Formula; Symmetry; Functional; Result
wurtz-stannite Li₂CdSnS₄; -; DFT-r2SCAN; "volumetric mass density 3.40 g/cm³; E_hull (compound itself excluded from the hull) -10 meV/atom; E_coh 3.41 eV/atom"
Sc₇Hg₂Te₂; Imm2; DFT-r2SCAN; "volumetric mass density 6.14 g/cm³; E_hull (compound itself excluded from the hull) 37 meV/atom; E_coh 3.75 eV/atom; N(E_F) 0.75 per eV per atom"